First-principles data

We ran r2SCAN+U+rVV10 shifted to the HSE06 gap on Mn2F7 (space group C2/c) and found that its refractive index n (λ → ∞) is 3.19 and its optical constant n at 589 nm is 1.22.

When Ba4RhCl3 (space group P2/c) is calculated with r2SCAN+rVV10, the Ba–Rh nearest-neighbor distance is 2.86 angstrom and the Ba–Cl nearest-neighbor distance is 3.13 angstrom.

We ran r2SCAN+rVV10 on BiFeO (space group P2/c) and found that its partial DOS of Bi 6s states at EF per eV and Bi atom is 0.023, its partial DOS of Bi 6p states at EF per eV and Bi atom is 0.25, its partial DOS of Fe 3d states at EF per eV and Fe atom is 0.48 and its partial DOS of O 2p states at EF per eV and O atom is 0.032.

We ran r2SCAN+rVV10 on AgIrBr6 (space group C2/m) and found that its electric field gradient asymmetry η at the silver nucleus is 0.07, its iridium electric field gradient (Vzz) is 11.5 ×10²¹ V/m², its electric field gradient asymmetry η at the iridium nucleus is 0.26, its Ir quadrupolar coupling constant CQ (absolute value) is 227 MHz and its highest NQR transition frequency for Ir is 115 MHz.

We ran r²SCAN on 12R-Ba4CeMn3O12 and found that its ΘCW is -188 K.

When Cu2ZnSnSe3S (space group Cm) is calculated with r²SCAN, the Cu RMS displacement per axis at 298 K is 0.131 angstrom, the Zn RMS displacement per axis at 298 K is 0.114 angstrom, the Sn RMS displacement per axis at 298 K is 0.096 angstrom, the Se RMS displacement per axis at 298 K is 0.100 angstrom and the S RMS displacement per axis at 298 K is 0.100 angstrom.

We ran HSE06+SOC on free carriers (electrons) in half-Heusler FeTiTe and found that its Seebeck coefficient at 900 K and a carrier concentration of 1e+18 cm⁻³ is -916 μV K⁻¹, its Seebeck coefficient at 900 K and a carrier concentration of 1e+19 cm⁻³ is -718 μV K⁻¹, its Seebeck coefficient at 900 K and a carrier concentration of 1e+20 cm⁻³ is -520 μV K⁻¹ and its Seebeck coefficient at 900 K and a carrier concentration of 1e+21 cm⁻³ is -321 μV K⁻¹.

When interstitial Ti in LiNbO3-type MgTiO3 (space group R3c) is calculated with r2SCAN with HSE06 band edges (remark: further charges may be stable), the transition level ε(3+/4+) measured from the VBM is 3.45 eV and the transition level ε(3+/4+) measured down from the CBM is 1.66 eV.

When Hg2AsF6 (space group C2/m) is calculated with r2SCAN+rVV10, the mercury electric field gradient (Vzz) is -26.3 ×10²¹ V/m², the electric field gradient asymmetry η at the mercury nucleus is 0.12, the Hg quadrupolar coupling constant CQ (absolute value) is 246 MHz and the highest NQR transition frequency for Hg is 123 MHz.

When Fe_Sb in rosiaite-type calcium metaantimonate (optimal growth conditions for forming the defect) is calculated with r2SCAN with HSE06 band edges (remark: further charges may be stable), the defect formation energy at mid-gap is 1.53 eV.

When Al_Ge in ordered Ge0.75Si0.25O2 (space group P3_221) (Wyckoff site 3a, x = 0.27, y = 0, z = 2/3, growth conditions minimizing the defect's formation energy) is calculated with r2SCAN with HSE06 band edges (remark: further charges may be stable), the energy of formation for net charge 0 with the electron chemical potential at the VBM is 1.82 eV and the energy of formation for net charge -1 with the electron chemical potential at the VBM is 4.08 eV.

When LaGaSe2 (space group Pm) is calculated with r2SCAN+rVV10, the La RMS displacement per axis at 298 K is 0.078 angstrom, the Ga RMS displacement per axis at 298 K is 0.106 angstrom and the Se RMS displacement per axis at 298 K is 0.086 angstrom.